DFT results

Calculations on interstitial H near the interface of amorphous ZrO2 on amorphous Al2O3 (0.3 Å into the amorphous Al2O3 from interface 2, bonded to 1 O at charge +1, bonded to 2 Zr at charge -1) with HSE06 (remark: one site in one model; its depth differs with its charge; this method missed its lab check) yield a transition level above valence band of amorphous ZrO2 (+1/-1) of 3.61 eV, a transition level below conduction band of amorphous ZrO2 (+1/-1) of 1.45 eV, a transition level above valence band of amorphous Al2O3 (+1/-1) of 3.22 eV and a transition level below conduction band of amorphous Al2O3 (+1/-1) of 2.21 eV.